PBEsol ΔSCF on r²SCAN+rVV10 geometries run on hydroxylated α-Al2O3(0001) surface with 15.3 bridging OH groups per nm², C atom (in C5O5W; bonded to O and W; C-O 1.15 Å, C-W 2.04 Å; one of 4 alike) of the adsorbed product of the step W(CO)6 → W(CO)5* + CO, coverage 0.73 per nm² (remark: its lab check passed, but had no case like this; the product may have lower forms) finished: core-level C 1s binding energy (from the vacuum level of the adsorbate-free surface, calibrated to one measured line) = 291.21 eV
PBEsol ΔSCF on r²SCAN+rVV10 geometries run on bare θ-TaN(0001), ending in Ta, C atom (in C6MoO6; bonded to O and Mo; one of 2 alike) of reacted Mo(CO)6 (split into C5MoO5 (on Ta) and CO (on Ta)), coverage 1.12 per nm² (remark: its lab check passed, but had no case like this; the surface is metastable, as it has a lower form; other products may be lower) finished: core-level C 1s binding energy (from the Fermi level, calibrated to one measured line) = 285.68 eV
HSE06 ΔSCF on r²SCAN+rVV10 geometries run on clean monoclinic HfO2(001) slab, C atom (bonded to 2 F and C, and to O of the surface) of intact adsorbed hexafluorobutadiene, coverage 0.95 per nm² (remark: its lab check passed, but had no case like this; the surface is metastable, as it has a lower form; at best metastable, as a reacted form is lower; a bond of the surface opens; less sure, as electrons probably drifted into a level that the hole pulls down) finished: core-level C 1s binding energy (from the vacuum level of the adsorbate-free surface, calibrated to one measured line) = 297.02 eV
HSE06 ΔSCF on r²SCAN+rVV10 geometries run on α-cristobalite SiO2(101) with a surface NH2 density of 4.9 nm⁻², C atom (in C4H10AlO; bonded to 3 H and C; one of 2 alike) of the adsorbed product of the step N-H* + AlMe2(OiPr) → N-AlMe(OiPr)* + CH4, coverage 0.61 per nm² (remark: its lab check passed, but had no case like this; one of several forms of this termination; the surface is metastable, as it has a lower form; the product may have lower forms) finished: core-level C 1s binding energy (from the vacuum level of the adsorbate-free surface, calibrated to one measured line) = 288.66 eV